According to HSE06, a Co_i center in monoclinic hafnium(IV) oxide (charge 0, spin 1/2, about C1 symmetry, nucleus: Hf with 7 O at 2.06 to 2.28 Å and 1 Co at 2.71 Å, 2.71 Å from the atom with the most spin) (remark: hardly checked against measurements for such a metal; the orbital term is left out, and may be large; the isotropic part lacks core polarization) has an isotropic component of the ¹⁷⁷Hf hyperfine tensor of -5.00 MHz and a ¹⁷⁷Hf dipolar HFC A_dip (A∥ = A_iso + 2A_dip) of -4.45 MHz.